Computed values

compound, space group, system, functional, remark, effective (Arrhenius) formation energy at 300 °C (stoichiometric crystal) [eV], effective (Arrhenius) formation energy at 300 °C (0.2 at.% excess Al) [eV], effective (Arrhenius) formation energy at 300 °C (0.2 at.% excess Mo) [eV]
Al8Mo3, No. 12, "Mo-site vacancy (V(Mo)), site of multiplicity 4 and symmetry m, cell with β = 101°", RPBE + dilute-defect thermodynamics, the same calculation in r2SCAN missed its lab check on diffusion in compounds, 1.94, 0.57, 3.10